Computed values

crystal & symmetry & case & theory & surface energy per unit area [J/m2] \\
\hline
Ti2Ru3Al(101) surface & P4/mmm & 8.6-Å-thick slab & N12 & 3.02 \\
Fe5NiAl6 & Cmmm & (010) surface, 6.0 Å film & DFT (PBEsol) & 2.40 \\